Q: What does r²SCAN give for GaAl2N3 (space group Pnnm)?
A: The ΔH_f is -1.3 eV/atom.

Q: What does r²SCAN give for YTiRuO6 (space group P312)?
A: The maximum local magnetic moment is 1.58 μ_B, the J_s is 0.00 T and the energy change from FM to the most stable non-FM ordering is -19 meV per magnetic atom.

Q: What does r2SCAN+rVV10 give for ditellurium pentoxide (Te2O5) (space group C2/c)?
A: The calculated smallest direct band-gap energy E_g,dir is 2.65 eV and the calculated E_g^SOC is 2.46 eV.

Task: estimate the r2SCAN+rVV10 result for the CaIn2SbAs(01-13) surface (space group P-3m1).
Answer: specific surface energy 0.7 J/m2

Q: What does strained cells' levels (r2SCAN, without spin-orbit coupling) give for SnAs2 (space group Pbam) (temperature: 300, bands: hse06, carriers: electrons, doping: 19)?
A: The CBM deformation potential E_def is 2.6 eV.

Task: estimate the HSE06 with spin-orbit coupling where it matters, over all directions result for Mg2HgTe3 (space group I-4m2).
Answer: electron band mass 0.15 m0

Q: What does r²SCAN give for NiAs-type scandium monotelluride?
A: The volume per atom is 26 A^3/atom.

Q: What does r²SCAN give for Gd2Ge2O7 (space group Fd-3m)?
A: The maximum local magnetic moment is 6.80 μ_B, the J_s is 0.00 T and the energy change from FM to the most stable non-FM ordering is -4 meV per magnetic atom.

Q: What does r2SCANh give for InGa7N8 (space group Cm)?
A: The net magnetic moment μ is 0.0 μB/atom.

Q: What does phonons at Γ and the response to a field (r2SCAN) give for Th3P4-type Th3As4 (temperature: 600, bands: hse06, carriers: holes, doping: 19)?
A: The low-frequency dielectric constant used as input to AMSET is 34.0 and the effective phonon energy for polar optical scattering is 24 meV.

Task: estimate the r²SCAN result for LiSr6Ga6TaO18 (space group R-3).
Answer: ρ 5.18 g/cc, decomposition energy (negative if stable) 59 meV per atom and atomisation energy per atom 5.40 eV/atom

Q: What does phonons alone in r2SCAN, at 300 K give for Rh3Zn2Al (space group Cmmm)?
A: The r2SCAN electron mean free path at 300 K, including any spin-orbit correction is 24.3 nm and the phonon contribution to the electrical resistivity at 300 K at the r2SCAN level, with any spin-orbit coupling (SOC) correction included is 4.43 μΩ cm.

Task: estimate the Ziman's formula (on r2SCAN's electron-phonon coupling, with PBEsol's spin-orbit correction) result for LuZrPd6 (space group Fm-3m) (spin-orbit: if heavy).
Answer: phonon-limited TCR at 300 K (r2SCAN, including any SOC correction) 0.358 % per K

Q: What does r²SCAN give for Co3AlO6 (space group R3)?
A: The maximum local magnetic moment is 2.75 μ_B and the J_s is 0.53 T.

Task: estimate the HSEsol result for Tl2BaHfTe4 (space group I-42m).
Answer: ΔH_f -0.9 eV/atom

Q: What does r²SCAN give for Ca2Ge (space group Fm-3m)?
A: The shear elastic modulus is 27 GPa and the E-modulus is 66 GPa.